First-principles data

Task: estimate the transition-state theory on PBEsol with r2SCAN+rVV10's prefactor result for the Pd monomer at an A step (square microfacet) on Ag(111) (remark: the same calculation in r2SCAN+rVV10 missed its lab check on barriers; the prefactor is assumed, and may be tenfold off).
Answer: exchange rate per path for step descent at 25 °C 4.9e+08 s⁻¹, exchange rate per path for step descent at 100 °C 2.6e+09 s⁻¹, exchange rate per path for step descent at 250 °C 1.7e+10 s⁻¹ and exchange rate per path for step descent at 400 °C 5e+10 s⁻¹